Calculated properties

Formula	System	Functional	Remark	Energy of the same dissociation (from the separated reactants to its lowest product found, which may be bonded otherwise than in the equation) [eV]
clean GaN(10-10) surface	etch step Cl2(g) → Cl (on 1 Ga and 1 N) + Cl (on 1 Ga) (Cl2 breaking its Cl-Cl bond), 0.99 nm² supercell	r²SCAN+rVV10	not checked against measurements	-3.25